Q: What does LAK on r²SCAN geometries give for an O atom (bonded to 3 Zn; to 1 In and 3 Zn without the defect; 2.67 Å from the defect) at interstitial H (charge -1; as a hydroxyl; nearest metals Zn at 2.5 Å, Zn at 2.5 Å, In at 2.7 Å, Zn at 2.7 Å and Zn at 2.8 Å) in a-InGaZnO (In:Ga:Zn = 1:1:4) (remark: such values missed their lab check; a learned potential made the glass; metals trap two of the electrons, and in HSE06 such forms are almost never as stable as charge +1; includes a lasting rearrangement of the glass)?
A: The ¹⁷O C_Q is 2.86 MHz.

Q: What does r²SCAN with half a core hole give for the O atom (of those within 4 Å) whose 1s level changes most at an O vacancy (charge 0) in a-InGaZnO (In:Ga:Zn = 2:1:2) (remark: such values missed their lab check; a learned potential made the glass; some sites may ionize in a larger cell; some sites include a lasting rearrangement of the glass)?
A: The first-moment (centroid) shift ΔE of the O K-edge absorption versus the same atom in the defect-free host, mean for 27 sites is -0.08 eV, the minimum signed shift among 27 sites of the O K-edge NEXAFS centroid from that of the same atom in the defect-free cell is -0.48 eV, the defect-induced shift of the O K-edge XAS centroid for the same atom (highest of 27 sites) is 0.46 eV, the SD (1σ) of the shift in O K-edge XANES centroid energy over 27 sites is 0.23 eV and the centroid shift of the O K-edge X-ray absorption, same atom with versus without the defect, mean over 5 sites bonded to 2 In, 1 Ga and 1 Zn is -0.21 eV.

Q: What does transition-state theory on RPBE//r²SCAN+rVV10 give for the etch step (*N)SiF3 + HF(g) + H2O(g) → *NH + H2O(g) + SiF4(g) (HF breaking the last Si-N back bond, with H2O as the proton's relay; once the site has reacted with 2 HF) on a-Si3N4 (NH2 areal density = 4.3 nm⁻², NH areal density = 4.3 nm⁻²) (Si center with bond distances of 1.58, 1.58 and 1.58 Å to F and 1.67 Å to N before reaction, 1.67 Å bond cleaved, 1.16 nm² simulation cell) (remark: r2SCAN+rVV10 missed its lab check on barriers; a proton is already shared or passed in the adsorbed state; its edge-sharing tetrahedra may be unusually reactive; one patch of a glass that a learned potential made; one site of one small amorphous model; the surface is metastable, as it has a lower form)?
A: The log base 10 of the per-second reaction rate constant of the adsorbed species at 25 °C is -16.8, the log base 10 of the per-second reaction rate constant of the adsorbed species at 250 °C is -4.7 and the log base 10 of the per-second reaction rate constant of the adsorbed species at 600 °C is 1.8.

Q: What does r²SCAN+rVV10 give for the removal of one surface atom as TiF4(g) on rearranged form of fluorinated rutile TiO2(110), with terminal F and bridging F, after adsorbing 5.2 HF per nm² (1.15 nm² cell) (remark: not checked against measurements; a rebuilt layer, which a real surface needn't reach; an upper bound; sensitive to the slab's thickness)?
A: The ΔE_rem (minimum over sites found, any ligands supplied by the surface) is 1.42 eV.

Q: What does PBEsol give for a single platinum atom on the (211) face of tungsten?
A: The closest W separation at the energetically most favourable adsorption site is 2.54 angstrom, the height above the topmost atom of the clean surface at the most stable adsorption site is 1.19 angstrom, the Bader charge at the most stable site is -0.87 e and the magnitude of the Hirshfeld atomic spin population N↑ − N↓ of the adatom at the minimum-energy site is 0.00 μB.

Q: What does r2SCAN give for V_O-mediated F_O diffusion in cubic Sc2O3 (path: the lowest for long-range travel, charge +1) (remark: a rival form or path lies close; not checked against measurements)?
A: The lowest principal value of the elastic dipole difference, saddle point minus orientation-averaged ground state (positive = expansive) is -2.4 eV, the middle eigenvalue of ΔP = P_saddle − ⟨P_ground state⟩, with ⟨ ⟩ the average over orientations (positive for lattice expansion) is 1.9 eV and the maximum eigenvalue of the elastic dipole difference P_saddle − ⟨P_gs⟩, with ⟨ ⟩ the average over orientations (positive = expansive) is 8.3 eV.

Task: estimate the DD-PBE0 on HSE06 geometries result for zirconium at the hafnium position adjacent to tantalum at the hafnium position in monoclinic HfO2 (space group P21/c, #14) (charge 0, spin 1/2, about C1 symmetry, nucleus: Zr with 7 O at 2.04 to 2.28 Å, part of the defect, 3.4 Å from the atom with the most spin) (remark: hardly checked against measurements for such a metal; the isotropic part lacks core polarization).
Answer: ⁹¹Zr anisotropic hyperfine coupling constant b (A∥ = a + 2b) 0.56 MHz

Task: estimate the r²SCAN+rVV10 result for a surface Ge atom (bonded to Si and 2 Ge, and to O of the adsorbate; 0.6 Å below the adsorbate-free surface's top heavy atom) beside intact adsorbed O2 on clean p(2×2)-reconstructed Si0.5Ge0.5(100) surface with asymmetric dimers (surface coverage 0.82 nm⁻²) (remark: one random arrangement of the alloy; at best metastable, as a reacted form is lower).
Answer: bond distance R(Ge–Si) 2.36 angstrom, lower end of the Ge–Ge bond-length range 2.43 angstrom, largest bonded Ge–Ge distance 2.45 angstrom and Ge–O bond length to the adsorbate 1.88 angstrom

Q: What does r²SCAN+rVV10//rev-vdW-DF2 give for CH3OH* → CH2OH* + H* on Ir(111) with 2.5 Me-amd per nm² (1.61 nm² cell, Me-amd: N,N'-dimethylacetamidinate) (remark: the same calculation in rev-vdW-DF2 missed its lab check on clean surfaces' barriers; it binds differently on the clean surface; the clean surface's cell may differ in width)?
A: The change in apparent activation energy relative to the clean surface, both measured from the gas phase is 0.11 eV.

Task: estimate the PBEsol result for perovskite KTaO3 with 2 Nb for Ta in 8 formula units (one quasi-random cell, stress-free) (remark: not checked against measurements).
Answer: excess energy over a mechanical mixture of 0.75 perovskite KTaO3 and 0.25 perovskite KNbO3 5.0 meV per formula unit

Q: What does r²SCAN+rVV10 give for the band of the umbrella of CH3 bonded to In (2 modes per cell) at the reacting site after the step InMe3 → InMe2* + Me* on adsorbate-free Ru(0001) (1.0 nm² supercell) (remark: not checked against measurements; the product may have lower forms)?
A: The absolute IR intensity A per cell (E-field perpendicular to the surface) is 14 km/mol.

Q: What does DD-PBE0 on HSE06 geometries give for potassium at the aluminum position in 2H-AlN (charge -1, spin 1/2, about Cs symmetry, nucleus: N with 3 Al at 1.88 to 1.91 Å and 1 K at 2.29 Å, with the most spin)?
A: The isotropic hyperfine parameter A_iso of ¹⁴N is 23.8 MHz, the nitrogen-14 anisotropic hyperfine parameter (A∥ − a)/2 is 37.9 MHz, the ¹⁴N nuclear quadrupole coupling constant is 5.08 MHz and the N↑ − N↓ in the atom's Voronoi cell is 0.790 electrons.

Task: estimate the DD-PBE0 on r²SCAN geometries result for interstitially incorporated Ru in amorphous ZrSiO4 (net charge +3, Fermi energy at midgap, cell average over ground-state sites) (remark: not checked against measurements; a learned potential made the glass).
Answer: solution energy relative to a free Ru atom -3.09 eV

Task: estimate the r²SCAN+rVV10 result for OH/H2O-terminated GaN(0001) (3:1, one ligand on every top Ga) after HCl adsorption at 3.8 nm⁻² (surface unit cell of 1.05 nm²) (remark: a rebuilt layer, which a real surface needn't reach; from a provisional projection; the polar slab has an unscreened field; the starting surface has a lower form).
Answer: ICOHP_avg,after of retained Ga–N back bonds for surface Ga coordinated by 1 added Cl -5.43 eV

Q: What does DD-PBE0 on HSE06 geometries give for Mg on Al's site next to Zn on Al's site in α-Al2O3 (space group R-3c) (charge -1, spin 1/2, about C1 symmetry, nucleus: O with 3 Al at 1.82 to 1.92 Å and 1 Zn at 1.95 Å, 2.66 Å from the atom with the most spin) (remark: HSE06, which gave the structure, may spread the hole too far)?
A: The ¹⁷O A_iso is -7.97 MHz, the anisotropic part b of the ¹⁷O hyperfine interaction (A∥ = a_iso + 2b) is -7.33 MHz, the oxygen-17 quadrupole coupling constant (QCC) is 2.54 MHz and the N↑ − N↓ in the atom's Voronoi cell is 0.038 electrons.

Task: estimate the optB88-vdW//rev-vdW-DF2 result for the elementary step Si3H8* → SiH3SiH2* + SiH3* over the Si termination of NiSi2(111) in the presence of preadsorbed nickel (15.6 atoms/nm²) (1.15 nm² surface supercell) (remark: not checked against measurements; an adsorbate has partly split; it may split as it lands).
Answer: Δ_rE for separately adsorbed species -0.83 eV